compound; space group; system; theory; remark; calculated E_gap [eV]; measured
monoclinic KO6ScTi2; C2/c; (001) face, film 11.7 angstroms in thickness; HSE06; -; 5.07; -
cubic RuSe2; Pa-3; (001) face, film 9.0 angstroms in thickness; r2SCAN; -; 0.83; bulk RuSe2 (Pa-3): optical gap 1.0 eV (300 K, direct)
cubic CrIrMnSi; F-43m; -; HSE06; doubtful; 0.00; -
ZrSnO4; I-4m2; (100) surface, 5.9 Å film; r2SCAN+D3(BJ)-ATM; -; 3.04; -